Simulation summary

When Ag₃PS₄ (#31) is calculated with r2SCAN, the net magnetization is 0.0 μ_B/atom.

When Ti₇TaC₈ (#225) is calculated with r2SCAN, the net magnetization is 0.0 μ_B/atom.

When Ba9Y2Si6O24 (R-3) is calculated with r2SCAN+rVV10, the net magnetization is 0.0 μ_B/atom.

When Li2IrF6 (P-31m) is calculated with derived from the RPA on formation and cohesion (on r2SCAN's orbitals), the formation energy per fluorine atom in the random phase approximation is -3.36 eV.

When Sc3Bi2Te (C2/m) is calculated with r2SCAN+rVV10, the crystal density is 7.16 g/cm^3, the energy relative to competing phases is 18 meV/atom, the crystal binding energy relative to isolated atoms is 4.37 eV atom⁻¹ and the N(EF) is 0.392 per eV per atom.

We ran HSE06 on KLiSi2O5 (P21) and found that its net magnetization is 0.0 μ_B/atom.

We ran r2SCAN on BaNiIr₂ (#160) and found that its volume is 23 Å³ per atom.

We ran r2SCAN on Ni₇Ge₄ (#44) and found that its shear modulus G is 60 GPa and its tensile modulus is 163 GPa.

When Y₂CTe (#194) is calculated with the RPA on the bulk modulus (on r2SCAN's orbitals), the bulk modulus in the random-phase approximation is 94.2 GPa.

When Nb₄FeP(100) (#124) is calculated with r2SCAN, the surface energy is 2.1 J/m².

We ran optB86b-vdW on β-AuSe and found that its net magnetization is 0.0 μ_B/atom.

When HoFe5Al7 (Imm2) is calculated with r2SCAN, the volume is 14 Å³ per atom.

When SrIn₂I₈(001) (#97) is calculated with r2SCAN+rVV10, the ionization potential (IP) is 6.5 eV.

When Ni₇O₈ (#225) is calculated with r2SCAN+U, the net magnetization is 0.0 μ_B/atom.

When HfZr3C4 (Pm-3m) is calculated with r2SCAN, the crystal density is 8.03 g/cm^3, the energy relative to competing phases is 4 meV/atom, the crystal binding energy relative to isolated atoms is 7.76 eV atom⁻¹ and the N(EF) is 0.12 per eV per atom.

We ran PBEsol+DMFT at 600 K with a fixed double counting, paramagnetic on FeRh₂Cd (#225) (double counting: fixed, bands: pbesol, kelvin: 600) and found that its calculated paramagnetic-phase band gap from dynamical mean-field theory is 0.0 eV, its largest long-lived local moment of the paramagnet along a single axis from dynamical mean-field theory is 3.01 μ_B and its largest equal-time local moment ⟨m_z²⟩^(1/2) from dynamical mean-field theory (DMFT) is 3.14 μ_B.

When Fe₉Ga₇O₂₄ (#1) is calculated with HSE06, the calculated smallest valence-to-conduction band separation at the same k-point is 3.38 eV.

We ran r2SCAN on MnPt7 (Fm-3m) and found that its crystal density is 19.44 g/cm^3, its energy relative to competing phases is 0 meV/atom, its crystal binding energy relative to isolated atoms is 5.65 eV atom⁻¹ and its N(EF) is 1.15 per eV per atom.

When Pr2CuFeO6 (P21/c) is calculated with r2SCAN+U, the B0 is 168 GPa.

We ran r2SCAN on triclinic CuWO₄ (#2) and found that its crystal density is 7.74 g/cm^3, its energy relative to competing phases is 4 meV/atom and its crystal binding energy relative to isolated atoms is 5.67 eV atom⁻¹. Experimentally, it has a density of 7.5 g/cm³ (298 K).

When GaHf₃N₂ (#194) is calculated with r2SCAN, the B0 is 198 GPa.

We ran r2SCAN on Bi (Im-3m) and found that its formation energy is 0.2 eV atom⁻¹.

When BaNb₂O₃(PO₄)₂(0001) (#166) is calculated with r2SCAN, the surface energy is 0.6 J/m².

We ran r2SCAN on HfTa₃C₄ (#221) and found that its volume is 11 Å³ per atom.